DFT-LDA run on rhombohedral RuIr (11-20) (space group R-3m, No. 166), 5.4 Å film (remark: doubtful: it includes the strain energy of another functional's geometry) finished: specific surface energy = 3.80 J/m^2
DFT-LDA run on monoclinic AgAl3 (001) (space group C2/m, No. 12), 4.8 Å film (remark: doubtful: it includes the strain energy of another functional's geometry) finished: specific surface energy = 0.94 J/m^2
DFT (PBEsol) run on hexagonal CoAg (11-20) (space group P-6m2, No. 187), 5.3 Å film finished: specific surface energy = 1.37 J/m^2
RPBE run on α-germanium monotelluride (11-20), 10.6 Å film finished: specific surface energy = 0.25 J/m^2
DFT (PBE) run on orthorhombic MnVO4 (100) (space group Pmn21, No. 31), 4.3 Å film finished: specific surface energy = 0.88 J/m^2
PET-MAD-S 1.6 (machine-learned potential) run on GaPO4 (space group C2221), (110) surface, 9.9 Å film finished: specific surface energy = 0.96 J/m^2
PET-OMAD-S (machine-learned potential) run on face-centered cubic platinum (001), 9.8 Å film finished: specific surface energy = 2.06 J/m^2 [measured: Pt (Fm-3m): mean surface energy 2.28 J/m² (solid at melting point)]
DFT-LDA run on NbNi2Al (space group Fm-3m), (110) surface, 4.2 Å film (remark: doubtful: it includes the strain energy of another functional's geometry) finished: specific surface energy = 2.45 J/m^2